First-principles data

Q: What does phonons alone in r2SCAN, at 300 K give for Ca₂H₆Ir (space group Fm3̄m, #225)?
A: The mean free path of electrons at 300 K in r2SCAN is 12.9 nm.

Task: estimate the phonons alone in r2SCAN, at 300 K result for CsCu₄S₃ (space group P4/mmm, #123).
Answer: mean free path of electrons at 300 K in r2SCAN 3.1 nm